Relaxed structures from a DFT study of cyclo[C(CHCH2)CHCHCHCH] adsorbed on Ru/Si-terminated CsCl-type RuSi(110) precovered with 14.4 Si per nm²

They can include metastable forms and reference structures, such as a clean host or a free molecule. Learned potentials proposed many of the starting structures, and made any amorphous part.

A slab (C7H7Ru32Si46), relaxed in rev-vdW-DF2 with the first 32 atoms held:
92
Lattice="10.1525 0 0 -3.3842 9.5719 0 0 0 25" pbc="T T F"
Ru 0.846 1.196 6
Si 3.384 1.196 6
Ru 5.922 1.196 6
Si 8.46 1.196 6
Si 0 3.59 6
Ru 2.538 3.59 6
Si 5.076 3.59 6
Ru 7.614 3.59 6
Ru -0.846 5.982 6
Si 1.692 5.982 6
Ru 4.23 5.982 6
Si 6.768 5.982 6
Si -1.692 8.375 6
Ru 0.846 8.375 6
Si 3.384 8.375 6
Ru 5.922 8.375 6
Si 0 0 8.072
Ru 2.538 0 8.072
Si 5.076 0 8.072
Ru 7.614 0 8.072
Ru -0.846 2.393 8.072
Si 1.692 2.393 8.072
Ru 4.23 2.393 8.072
Si 6.768 2.393 8.072
Si -1.692 4.786 8.072
Ru 0.846 4.786 8.072
Si 3.384 4.786 8.072
Ru 5.922 4.786 8.072
Ru -2.538 7.179 8.072
Si 0 7.179 8.072
Ru 2.538 7.179 8.072
Si 5.076 7.179 8.072
Ru 0.877 1.187 10.112
Si 3.398 1.207 10.13
Ru 5.922 1.19 10.136
Si 8.445 1.177 10.12
Si -0.007 3.567 10.146
Ru 2.53 3.614 10.126
Si 5.09 3.607 10.134
Ru 7.614 3.603 10.089
Ru 4.252 5.989 10.123
Si 6.768 5.975 10.138
Ru -0.911 6.03 10.201
Si 1.684 5.959 10.173
Si -1.68 8.388 10.163
Ru 0.844 8.363 10.161
Si 3.382 8.366 10.19
Ru 5.957 8.375 10.223
Ru 9.212 2.31 12.086
Si 0.046 0.074 12.222
Ru 2.525 0.079 12.212
Si 1.681 2.381 12.201
Ru 4.209 2.44 12.164
Si 6.733 2.406 12.2
Ru 0.75 4.694 12.187
Si 8.446 4.705 12.173
Si 3.383 4.775 12.206
Ru 5.958 4.783 12.175
Si 0.063 7.122 12.18
Ru 2.542 7.121 12.192
Si 5.097 7.123 12.155
Si 1.746 9.527 12.218
Ru 7.552 0.013 12.262
Ru 7.558 7.321 12.67
Si 3.857 0.903 14.138
Si -0.894 8.253 14.21
Si 3.914 8.087 14.324
Si 9.472 1.29 14.38
Si 6.07 3.715 14.425
Si -0.341 4.915 14.429
Si 3.049 5.893 14.448
Si 7.143 1.509 14.511
Si 1.007 3.012 14.473
Si 3.653 3.357 14.454
Si 6.271 8.442 14.536
Si 7.509 5.62 14.575
Si 0.925 6.829 14.945
Si 2.219 9.432 15.337
C -1.526 8.48 16.078
C 7.167 8.021 16.177
H -1.354 9.536 16.339
C 7.31 6.513 16.403
C 0.743 7.483 16.841
H 6.439 6.027 16.865
C -0.733 7.465 16.854
H 6.653 8.509 17.028
C 1.514 8.818 17.037
C -1.532 6.374 17.086
H 4.255 0.026 17.477
H -1.185 5.442 17.539
H 1.16 6.677 17.467
H 2.356 8.662 17.729

A slab (C7H7Ru32Si46), relaxed in rev-vdW-DF2 with the first 32 atoms held:
92
Lattice="10.1525 0 0 -3.3842 9.5719 0 0 0 25" pbc="T T F"
Ru 0.846 1.196 6
Si 3.384 1.196 6
Ru 5.922 1.196 6
Si 8.46 1.196 6
Si 0 3.59 6
Ru 2.538 3.59 6
Si 5.076 3.59 6
Ru 7.614 3.59 6
Ru -0.846 5.982 6
Si 1.692 5.982 6
Ru 4.23 5.982 6
Si 6.768 5.982 6
Si -1.692 8.375 6
Ru 0.846 8.375 6
Si 3.384 8.375 6
Ru 5.922 8.375 6
Si 0 0 8.072
Ru 2.538 0 8.072
Si 5.076 0 8.072
Ru 7.614 0 8.072
Ru -0.846 2.393 8.072
Si 1.692 2.393 8.072
Ru 4.23 2.393 8.072
Si 6.768 2.393 8.072
Si -1.692 4.786 8.072
Ru 0.846 4.786 8.072
Si 3.384 4.786 8.072
Ru 5.922 4.786 8.072
Ru -2.538 7.179 8.072
Si 0 7.179 8.072
Ru 2.538 7.179 8.072
Si 5.076 7.179 8.072
Si 8.411 1.139 10.132
Ru 0.844 1.204 10.138
Ru 5.923 1.181 10.094
Ru 2.545 3.586 10.092
Si 5.057 3.566 10.136
Ru 7.57 3.607 10.117
Si -1.648 8.437 10.139
Ru 0.856 8.361 10.136
Si 3.412 1.218 10.16
Si -0.038 3.516 10.167
Si 1.659 5.908 10.169
Ru 4.28 5.942 10.166
Ru -0.859 5.974 10.167
Si 6.776 6.034 10.174
Ru 5.877 8.38 10.164
Si 3.338 8.268 10.263
Si 10.091 0.088 12.112
Si 6.603 2.424 12.113
Si -1.634 4.667 12.119
Ru 9.027 2.229 12.186
Ru 0.75 4.503 12.221
Si 3.498 4.693 12.201
Ru 2.443 6.882 12.223
Si 0 7.232 12.16
Ru -2.449 7.445 12.227
Ru 2.694 0.172 12.273
Si 5.064 0.403 12.316
Si 2.149 2.507 12.263
Ru 4.025 9.405 12.278
Ru 6.125 5.016 12.354
Si 5.015 7.178 12.444
Ru 4.489 2.705 13.357
Si 7.491 6.053 14.155
Si -2.288 8.885 14.204
Si -0.029 1.406 14.393
Si 7.936 2.045 14.404
Si -0.43 5.204 14.4
Si 0.971 7.075 14.443
Si 1.046 3.437 14.522
Si 6.284 3.741 14.477
Si 3.088 6.185 14.483
Si -0.045 9.191 14.629
Si 6.691 0.102 14.663
Si 4.688 7.802 14.903
Si 3.256 3.891 15.042
Si 4.726 1.349 15.312
C 6.87 6.087 15.991
C 6.309 4.648 16.205
C 5.741 7.051 16.436
H 7.768 6.261 16.607
H 6.974 4.028 16.833
C 4.969 4.832 16.83
C 4.002 3.698 16.858
C 4.582 2.268 17.028
H 6.101 7.898 17.039
C 4.728 6.16 17.066
H 5.562 2.282 17.535
H 3.811 6.542 17.525
H 3.18 3.893 17.567
H 3.911 1.666 17.659

A slab (C7H7Ru32Si46), relaxed in rev-vdW-DF2 with the first 32 atoms held:
92
Lattice="10.1525 0 0 -3.3842 9.5719 0 0 0 25" pbc="T T F"
Ru 0.846 1.196 6
Si 3.384 1.196 6
Ru 5.922 1.196 6
Si 8.46 1.196 6
Si 0 3.59 6
Ru 2.538 3.59 6
Si 5.076 3.59 6
Ru 7.614 3.59 6
Ru -0.846 5.982 6
Si 1.692 5.982 6
Ru 4.23 5.982 6
Si 6.768 5.982 6
Si -1.692 8.375 6
Ru 0.846 8.375 6
Si 3.384 8.375 6
Ru 5.922 8.375 6
Si 0 0 8.072
Ru 2.538 0 8.072
Si 5.076 0 8.072
Ru 7.614 0 8.072
Ru -0.846 2.393 8.072
Si 1.692 2.393 8.072
Ru 4.23 2.393 8.072
Si 6.768 2.393 8.072
Si -1.692 4.786 8.072
Ru 0.846 4.786 8.072
Si 3.384 4.786 8.072
Ru 5.922 4.786 8.072
Ru -2.538 7.179 8.072
Si 0 7.179 8.072
Ru 2.538 7.179 8.072
Si 5.076 7.179 8.072
Si 0.032 3.631 10.138
Si 5.065 3.585 10.107
Ru 7.597 3.581 10.129
Ru -0.88 6.006 10.122
Si 1.738 6.027 10.13
Ru 4.231 5.962 10.135
Si 6.744 5.955 10.133
Si -1.715 8.348 10.136
Ru 0.837 8.392 10.132
Ru 5.916 8.371 10.136
Ru 0.849 1.18 10.155
Si 3.362 1.182 10.201
Ru 5.885 1.227 10.203
Si 8.499 1.234 10.175
Ru 2.585 3.529 10.175
Si 3.422 8.423 10.163
Si 5.021 0.037 12.106
Si 8.414 4.822 12.113
Ru 0.962 4.924 12.097
Ru 7.751 0.144 12.231
Si 1.624 2.401 12.186
Si 6.845 2.395 12.222
Ru -0.768 2.604 12.198
Ru 5.777 4.628 12.212
Si 5.071 7.136 12.178
Ru 7.494 7.058 12.242
Si 0.047 7.154 12.153
Ru 2.63 7.341 12.175
Si -3.37 9.558 12.187
Si 3.359 4.854 12.282
Ru -0.972 9.409 12.258
Ru 3.949 2.249 12.701
Si 5.572 3.05 14.349
Si 0.435 5.943 14.341
Si -1.195 7.788 14.255
Si 2.415 8.717 14.313
Si 3.706 0.284 14.36
Si 0.303 2.279 14.445
Si -1.082 4.143 14.403
Si 6.837 5.035 14.428
Si 3.873 6.88 14.38
Si 9.22 0.275 14.486
Si 7.049 1.123 14.475
Si 6.45 7.406 14.508
Si 2.628 3.031 14.687
Si 2.466 5.29 15.385
C 3.475 0.792 16.26
C 2.915 2.214 16.424
H 2.792 0.005 16.626
H 1.918 2.212 16.902
C 4.759 0.827 17.026
H 2.023 9.527 17.139
C 3.921 2.972 17.256
C 2.615 5.12 17.3
C 4.998 2.05 17.559
C 3.802 4.271 17.634
H 1.669 4.641 17.623
H 2.663 6.109 17.777
H 5.877 2.32 18.146
H 4.621 4.732 18.194

A slab (C7H7Ru32Si46), relaxed in rev-vdW-DF2 with the first 32 atoms held:
92
Lattice="10.1525 0 0 -3.3842 9.5719 0 0 0 25" pbc="T T F"
Ru 0.846 1.196 6
Si 3.384 1.196 6
Ru 5.922 1.196 6
Si 8.46 1.196 6
Si 0 3.59 6
Ru 2.538 3.59 6
Si 5.076 3.59 6
Ru 7.614 3.59 6
Ru -0.846 5.982 6
Si 1.692 5.982 6
Ru 4.23 5.982 6
Si 6.768 5.982 6
Si -1.692 8.375 6
Ru 0.846 8.375 6
Si 3.384 8.375 6
Ru 5.922 8.375 6
Si 0 0 8.072
Ru 2.538 0 8.072
Si 5.076 0 8.072
Ru 7.614 0 8.072
Ru -0.846 2.393 8.072
Si 1.692 2.393 8.072
Ru 4.23 2.393 8.072
Si 6.768 2.393 8.072
Si -1.692 4.786 8.072
Ru 0.846 4.786 8.072
Si 3.384 4.786 8.072
Ru 5.922 4.786 8.072
Ru -2.538 7.179 8.072
Si 0 7.179 8.072
Ru 2.538 7.179 8.072
Si 5.076 7.179 8.072
Si 3.405 1.242 10.139
Ru 5.914 1.185 10.13
Ru 2.523 3.611 10.129
Si 5.101 3.635 10.13
Ru 7.626 3.585 10.123
Ru 4.244 6.007 10.128
Si 6.771 5.976 10.096
Si 3.341 8.311 10.14
Ru 0.815 8.378 10.129
Si 8.429 1.129 10.169
Ru 0.855 1.199 10.159
Si -0.035 3.523 10.188
Si 1.639 5.922 10.158
Ru -0.896 6.01 10.204
Ru 6.019 8.346 10.195
Si -1.665 8.414 10.176
Si -0.05 7.194 12.131
Si 1.736 9.532 12.15
Si 0.027 0.044 12.204
Ru 9.128 2.217 12.229
Si 1.688 2.396 12.223
Si 6.716 2.422 12.152
Ru 4.287 2.562 12.178
Ru 0.707 4.597 12.242
Si 8.452 4.748 12.227
Si 3.416 4.831 12.176
Ru 6.032 4.915 12.163
Ru 2.36 7.02 12.174
Si 5.133 7.142 12.217
Ru 4.144 9.341 12.155
Ru 2.643 0.188 12.253
Ru -2.414 7.447 12.853
Si 4.073 1.068 14.19
Si 6.343 0.348 14.351
Si 3.306 6.084 14.422
Si 1.136 6.925 14.395
Si -0.626 8.518 14.417
Si -0.254 1.489 14.483
Si 7.688 2.258 14.473
Si 3.869 3.566 14.461
Si 6.249 4.173 14.494
Si -0.212 5.02 14.525
Si 4.396 8.146 14.46
Si 1.321 3.271 14.56
Si 6.632 8.667 14.745
Si 7.747 5.932 14.835
C -1.209 8.756 16.295
C -2.67 8.285 16.398
H 2.315 0.249 16.533
C 7.654 6.771 16.627
H 4.588 0.449 17.07
H 6.8 6.286 17.122
C -0.448 7.792 17.172
C -1.2 6.668 17.34
H 6.968 8.765 17.253
C 1.596 9.14 17.583
C 0.881 8.001 17.692
H -0.872 5.776 17.878
H 2.594 9.222 18.015
H 1.318 7.151 18.23

A slab (C7H7Ru32Si46), relaxed in rev-vdW-DF2 with the first 32 atoms held:
92
Lattice="10.1525 0 0 -3.3842 9.5719 0 0 0 25" pbc="T T F"
Ru 0.846 1.196 6
Si 3.384 1.196 6
Ru 5.922 1.196 6
Si 8.46 1.196 6
Si 0 3.59 6
Ru 2.538 3.59 6
Si 5.076 3.59 6
Ru 7.614 3.59 6
Ru -0.846 5.982 6
Si 1.692 5.982 6
Ru 4.23 5.982 6
Si 6.768 5.982 6
Si -1.692 8.375 6
Ru 0.846 8.375 6
Si 3.384 8.375 6
Ru 5.922 8.375 6
Si 0 0 8.072
Ru 2.538 0 8.072
Si 5.076 0 8.072
Ru 7.614 0 8.072
Ru -0.846 2.393 8.072
Si 1.692 2.393 8.072
Ru 4.23 2.393 8.072
Si 6.768 2.393 8.072
Si -1.692 4.786 8.072
Ru 0.846 4.786 8.072
Si 3.384 4.786 8.072
Ru 5.922 4.786 8.072
Ru -2.538 7.179 8.072
Si 0 7.179 8.072
Ru 2.538 7.179 8.072
Si 5.076 7.179 8.072
Si 3.362 1.196 10.111
Si 8.461 1.178 10.145
Si 5.08 3.618 10.136
Ru 7.623 3.566 10.11
Ru 4.229 5.986 10.138
Si 6.783 6.004 10.129
Si 3.388 8.341 10.112
Si -1.689 8.382 10.143
Ru 0.846 8.363 10.144
Ru 5.926 8.378 10.122
Ru 0.855 1.199 10.164
Ru 5.85 1.255 10.164
Si -0.019 3.562 10.193
Ru 2.566 3.578 10.24
Ru -0.845 5.976 10.151
Si 1.684 5.951 10.198
Si 6.73 2.452 12.098
Ru 5.998 4.867 12.142
Si 1.675 9.55 12.054
Ru 4.182 9.505 12.115
Ru 2.565 0.1 12.234
Ru 9.193 2.304 12.227
Si 1.695 2.368 12.22
Si 8.452 4.744 12.183
Si 3.47 4.814 12.179
Si 0.068 7.091 12.204
Ru 2.528 7.139 12.238
Si 5.145 7.201 12.244
Ru -2.49 7.266 12.199
Ru 0.725 4.727 12.299
Si 6.76 9.547 12.286
Ru 4.221 2.501 12.684
Si -1.085 8.141 14.142
Si 3.933 0.583 14.217
Si 7.592 1.399 14.204
Si 2.717 9.018 14.224
Si 2.296 5.675 14.339
Si 0.567 2.921 14.401
Si 7.075 5.125 14.365
Si 5.867 3.029 14.527
Si -0.652 4.881 14.524
Si 4.132 7.172 14.507
Si 6.734 7.543 14.532
Si 9.795 0.761 14.577
Si 2.883 3.366 14.623
Si 0.458 6.824 15.345
C 3.52 1.037 16.088
C 3.588 2.573 16.239
H 2.539 0.602 16.328
C 5.087 2.796 16.444
C 4.703 0.492 16.853
H 5.385 3.741 16.916
C 5.614 1.561 16.992
H 3.009 2.911 17.119
C 0.555 7.623 17.136
C 1.534 8.74 17.205
H -0.479 7.955 17.332
H 6.612 1.459 17.425
H 2.522 8.495 17.608
H 0.81 6.828 17.853

A slab (Ru32Si46), relaxed in rev-vdW-DF2 with the first 32 atoms held:
78
Lattice="10.1525 0 0 -3.3842 9.5719 0 0 0 25" pbc="T T F"
Ru 0.846 1.196 6
Si 3.384 1.196 6
Ru 5.922 1.196 6
Si 8.46 1.196 6
Si 0 3.59 6
Ru 2.538 3.59 6
Si 5.076 3.59 6
Ru 7.614 3.59 6
Ru -0.846 5.982 6
Si 1.692 5.982 6
Ru 4.23 5.982 6
Si 6.768 5.982 6
Si -1.692 8.375 6
Ru 0.846 8.375 6
Si 3.384 8.375 6
Ru 5.922 8.375 6
Si 0 0 8.072
Ru 2.538 0 8.072
Si 5.076 0 8.072
Ru 7.614 0 8.072
Ru -0.846 2.393 8.072
Si 1.692 2.393 8.072
Ru 4.23 2.393 8.072
Si 6.768 2.393 8.072
Si -1.692 4.786 8.072
Ru 0.846 4.786 8.072
Si 3.384 4.786 8.072
Ru 5.922 4.786 8.072
Ru -2.538 7.179 8.072
Si 0 7.179 8.072
Ru 2.538 7.179 8.072
Si 5.076 7.179 8.072
Ru 0.847 1.195 10.149
Si 3.394 1.187 10.15
Ru 2.544 3.58 10.148
Si 5.067 3.568 10.138
Ru 7.614 3.594 10.114
Ru -0.865 6.004 10.128
Si 1.712 5.986 10.137
Ru 4.236 5.967 10.149
Si 6.761 5.981 10.123
Si -1.699 8.374 10.128
Ru 0.85 8.386 10.123
Ru 5.924 1.204 10.155
Si 8.488 1.21 10.177
Si 0.017 3.594 10.156
Si 3.4 8.379 10.184
Ru 5.923 8.367 10.169
Si 8.423 4.795 12.085
Si 0.01 7.225 12.113
Ru 7.636 0.081 12.231
Si 1.704 2.394 12.25
Si 6.817 2.383 12.183
Ru -0.834 2.513 12.203
Ru 5.882 4.745 12.196
Ru 0.874 4.842 12.159
Si 5.082 7.127 12.216
Ru 2.509 7.226 12.181
Si 1.768 9.54 12.238
Si -3.343 9.558 12.201
Ru -0.893 9.556 12.195
Ru 4.19 2.351 12.259
Si 3.393 4.741 12.253
Ru 7.59 7.139 12.275
Si 3.836 0.552 14.275
Si 5.736 3.307 14.266
Si -0.7 4.375 14.269
Si 7.162 5.389 14.288
Si 0.675 6.336 14.308
Si 3.879 7.864 14.268
Si -1.126 8.097 14.263
Si 9.333 0.692 14.369
Si 7.027 1.193 14.452
Si 0.677 2.495 14.492
Si 2.934 5.684 14.462
Si 6.55 7.76 14.518
Si 3.324 2.907 14.562
Si 2.279 9.252 15.658
